DFT results

| Crystal | Symmetry | Case | Theory | Remark | Work function [eV] |
|---|---|---|---|---|---|
| Ca2PPt | - | (010)-oriented film, slab thickness of about 9 Å, indexed in the ordered cell, Ca atoms nearest the surface replaced with Sr | r²SCAN | - | 2.68 |
| InS3Si | - | neutral missing indium atom (VIn) in a sheet, simulation box of 30 atoms | PBEsol+D3 | doubtful | 5.25 |
| tetragonal CoPtW2 | I4/mmm, tetragonal | (100) slab, film 3.8 angstroms in thickness | HSE03+SOC | - | 4.68 |
| hexagonal As2CuZr6 | P-62m, hexagonal | (10-10) slab, film 12.8 angstroms in thickness | DFT-LDA | - | 3.90 |
| SrMgAu2Ge2 | P-3m1 | (11-20) surface, 11.1 Å film | DFT-LDA | - | 4.11 |
| tetragonal NbScSi | P4/nmm, tetragonal | (100) slab, film 9.6 angstroms in thickness | GGA-PBEsol | - | 3.77 |
| LiSnS2 | R-3m | (10-10) surface, 6.5 Å film | HSE | - | 4.60 |
| cubic InNiSb | F-43m, cubic | (110) slab, film 10.9 angstroms in thickness | GGA-PBEsol | - | 4.49 |
| RhCo | I41/amd | (110) surface, 5.1 Å film | r²SCAN | - | 4.50 |
| Ti4TaAl5 | P4/mmm | (101) surface, 8.3 Å film | MS-PBEl | - | 3.61 |
| tetragonal PtRhTiZn | I-4m2, tetragonal | (100) slab, film 4.0 angstroms in thickness | AM05 | - | 4.44 |
| tetragonal Ag3RhZn4 | P4/mmm, tetragonal | (110) slab, film 4.3 angstroms in thickness | r²SCAN+D3(BJ)-ATM | - | 4.40 |